At the r2SCAN level, the (100) surface of Na7EuBe8SiO32As7 (I-4) (remark: perhaps lowered by a distortion) shows a surface energy of 0.93 J/m². According to HSE06, LiSr2IrO6 (I4/m) has a theoretical band gap of 0.61 eV. At the r2SCAN level, the (113) surface of Al2Cu2Pt5Rh (Amm2) shows a surface energy of 1.93 J/m². At the r²SCAN+rVV10 level, SnInI3 (Pnma) shows a density of 5.16 g/cm³, an energy above competing phases of 13 meV/atom and a cohesive energy of 2.60 eV/atom.